Simulation summary

Zn3HgCd2Te6 [P3m1] by revPBE0 => calculated min. direct gap 1.948 eV
Al2Se5 [C2/m] by HSE06+D3(BJ) (remark: doubtful: the k-points may have missed a band edge, or a crossing of bands) => calculated min. direct gap 2.391 eV
RbLaSeTe [R3m] by GGA-PBEsol => calculated min. direct gap 2.103 eV
PNO2F6 [C2/m] by mTASK => calculated min. direct gap 4.720 eV